With DFT (LDA), we obtain for a La_Ca center in AuCaAs (P63/mmc) (with 12.5% lanthanum) (remark: doubtful) a cell spin magnetic moment of 0.032 μ_B and a largest local magnetic moment (spin contribution) of 0.004 μ_B.
With vdW-DF2, we obtain for a Sc_Ca center in MgCaF4 (P4/mmm) (sublattice concentration 1/4) a cell spin magnetic moment of 0.968 μ_B and a largest local magnetic moment (spin contribution) of 0.713 μ_B.
Calculations on a Ge_Ga center in Al3GaO6 (R3) (sublattice concentration 1/4) with DFT-r2SCAN yield a cell spin magnetic moment of 1 μ_B and a largest local magnetic moment (spin contribution) of 0.359 μ_B.
Calculations on a vanadium dopant on a Sn site in cubic barium metastannate (sublattice concentration 1/8) with DFT-PBE yield a cell spin magnetic moment of 0.925 μ_B and a largest local magnetic moment (spin contribution) of 0.902 μ_B.
Calculations on Sc substituting for Zr in ZrO2 (P42/nmc) (1 in 8) with WC (remark: doubtful) yield a cell spin magnetic moment of 0.310 μ_B and a largest local magnetic moment (spin contribution) of 0.026 μ_B.
Calculations on an As_Te center in indium(II) telluride (InTe) (P63/mmc) (sublattice concentration 1/16) with DFT-PBEsol (remark: doubtful) yield a cell spin magnetic moment of 0.000 μ_B and a largest local magnetic moment (spin contribution) of 0.000 μ_B.
Calculations on a Mn_Cr center in Al5Cr (P6322) (sublattice concentration 1/6) with DFT-PBE (remark: doubtful) yield a cell spin magnetic moment of 0.285 μ_B and a largest local magnetic moment (spin contribution) of 0.353 μ_B.
Calculations on a N_O center (next to 1 Nb, 1 Pb and 1 Sc) in NbPb2ScO6 (Amm2) (with 16.7% nitrogen) with BLYP (remark: doubtful: the moment doesn't fit the electron count, so bands are partly filled on this k-mesh) yield a cell spin magnetic moment of 0.889 μ_B and a largest local magnetic moment (spin contribution) of 0.522 μ_B.
With DFT-r2SCAN, we obtain for a Vac_Si^0 center (6-fold site) in GeSi5N8 (R-3m) (supercell of 28 atoms) (remark: doubtful) a cell spin magnetic moment of 4 μ_B.
With PBE+D3, we obtain for a Cd_Au center in AuRb3O2 (R-3c) (sublattice concentration 1/4) (remark: doubtful: the moment doesn't fit the electron count, so bands are partly filled on this k-mesh) a cell spin magnetic moment of 0.554 μ_B and a largest local magnetic moment (spin contribution) of 0.089 μ_B.
With MS2, we obtain for a C_N center (next to 3 Ge) in Ge3Si3N8 (P-6) (sublattice concentration 1/16) a cell spin magnetic moment of 1 μ_B and a largest local magnetic moment (spin contribution) of 0.246 μ_B.
With DFT (LDA), we obtain for a Zn_Ga center (site 2 of 4) in Ga4Se3S (P3m1) (sublattice concentration 1/16) (remark: doubtful) a cell spin magnetic moment of 0.000 μ_B and a largest local magnetic moment (spin contribution) of 0.000 μ_B.
With DFT (LDA), we obtain for an Al_Si center in beta-cristobalite silicon(IV) oxide (I-42d) ((001)-oriented, in-plane biaxial strain of +1%, 1 of 8 sites doped) a cell spin magnetic moment of 1 μ_B and a largest local magnetic moment (spin contribution) of 0.127 μ_B.
Calculations on a Cd_Ga center (site 1 of 3) in Ga3InSe3S (P3m1) (with 16.7% cadmium) with r2SCANh+D4 (remark: doubtful) yield a cell spin magnetic moment of 0.280 μ_B and a largest local magnetic moment (spin contribution) of 0.177 μ_B.
Calculations on a Cu_i^0 center in GaSr6N5 (P63/mcm) (supercell of 24 atoms) with revPBE (remark: doubtful) yield a cell spin magnetic moment of 0.008 μ_B and a largest local magnetic moment (spin contribution) of 0.002 μ_B.
Calculations on Zn substituting for Bi in NaBiF4 (R-3m) (1 in 4) with BLYP yield a cell spin magnetic moment of 1 μ_B and a largest local magnetic moment (spin contribution) of 0.073 μ_B.